Calculated properties

Q: What does HSE06-D3(BJ)//r²SCAN+rVV10 with a ωB97M-V cluster correction give for the etch step (*GeCl)(*Si)2SiCl + Cl(g) → (*Si)2SiCl2 + *GeCl• (Cl• breaking the Si-Ge dimer bond, from the Si side) on Si0.5Ge0.5(100)-(2×1), with one Cl on each dimer atom (at a site where one Si atom starts bonded to Cl at 2.05, Si at 2.35, Si at 2.36, Ge at 2.47 Å, 1.22 nm² cell) (remark: not checked against measurements; one random arrangement of the alloy; without the halogen atom's spin-orbit coupling)?
A: The adsorption energy before reaction (negative if bound) is -0.11 eV and the ΔE from the separated reactants to the product is -1.93 eV.

Task: estimate the ωB97M-V//ωB97X-D3(BJ) result for the gas-phase dissociation AsH(NEtMe)2 → As(NEtMe)2 + H (remark: not checked against measurements).
Answer: ΔE_diss(0 K) 2.86 eV